Simulation summary

Formula & Case & Method & Remark & Quadrupole coupling C_Q of ⁶⁷Zn [MHz] \\
\hline
non-crystalline InGaZnO$_{4}$ formed by cooling at 3 kelvin per picosecond & Zn atom (bonded to 4 O; 3.05 Å from the defect) at interstitial H (charge +1; as a hydroxyl; nearest metals Zn at 2.3 Å, In at 2.7 Å, In at 2.7 Å, In at 2.8 Å and Zn at 3.0 Å) & LAK on r²SCAN geometries & such values missed their lab check; a learned potential made the glass & 28.9 \\